Calculated properties

## adsorbed Nb monomer on graphene
r2SCAN+rVV10 results
remark: functionals disagree on its spin
shortest distance to an C atom at the transition state of the lowest-barrier hop: 2.36 Å
adatom height at the transition state of the easiest hop, relative to the clean surface's outermost atom: 2.26 Å
Bader charge at the transition state for the most favourable hop: 0.49 e
absolute value of the Hirshfeld-projected spin moment on the adatom, easiest-hop TS: 3.96 μB